compound & case & method & remark & binding energy (positive if bound) relative to interstitial F 5.7 Å into the amorphous HfO$_{2}$, Fermi level at the VBM of amorphous In$_{3}$GaZn$_{2}$O$_{8}$ [eV] & F dissociation energy to interstitial F 5.7 Å into a-HfO$_{2}$, E$_{F}$ at mid-gap of a-In$_{3}$GaZn$_{2}$O$_{8}$ [eV] & F binding energy relative to interstitial F 5.7 Å into a-HfO$_{2}$, positive if bound, E$_{F}$ at the CBM of a-In$_{3}$GaZn$_{2}$O$_{8}$ [eV] \\
\hline
O-deficient site (V_O) with added F close to the a-HfO$_{2}$/a-In$_{3}$GaZn$_{2}$O$_{8}$ interface & within non-crystalline HfO$_{2}$, 0.8 Å from interface no. 1 & r²SCAN & one site in one model; the defect moves or rebonds away from this site; a lower structure may be missing; not checked against measurements & 0.29 & 0.29 & 0.29 \\